Computed values

We ran r²SCAN+rVV10 on the Bi24OsTe23Se24(001) surface (space group #8) and found that its surface formation energy is 0.3 J/m2. When the Fe8Zn(001) surface (space group #139) is calculated with r²SCAN, the surface formation energy is 2.2 J/m2. When the tetragonal double perovskite Sr2GaSbO6(211) surface is calculated with r²SCAN+rVV10 (remark: may be polar), the surface formation energy is 1.7 J/m2. We ran r²SCAN+rVV10 on the (0001) surface of K2SeO3 (space group P-3) (remark: may be polar) and found that its surface formation energy is 0.7 J/m2. When the (2-1-12) surface of Ti2SnO6 (space group P-31m) is calculated with r²SCAN+U+rVV10, the surface formation energy is 1.4 J/m2. When the (1-11) surface of In2O(PO4) (space group #2) is calculated with r²SCAN, the surface formation energy is 0.8 J/m2. When the Nd2Au5Zn5(010) surface (space group #47) is calculated with r²SCAN, the surface formation energy is 1.1 J/m2. We ran r²SCAN+rVV10 on the HgTl2Te(01-18) surface (space group #166) and found that its surface formation energy is 0.4 J/m2. When the (010) surface of La4N3F (space group Cmmm) is calculated with r²SCAN, the surface formation energy is 0.8 J/m2. We ran r²SCAN on the Zn8Ge3Si4CP16(112) surface (space group #82) (remark: may be polar) and found that its surface formation energy is 1.0 J/m2. We ran GGA-PBEsol on the PtPb2(100) surface (space group #140) and found that its surface formation energy is 0.5 J/m2. When the Ac7Rh5(011) surface (space group #63) is calculated with r²SCAN, the surface formation energy is 0.7 J/m2.